{"compound": "C20H20F4N8O10", "space_group": "P-1", "method": "r²SCAN+rVV10", "theoretical VBM–CBM gap [eV]": 3.33}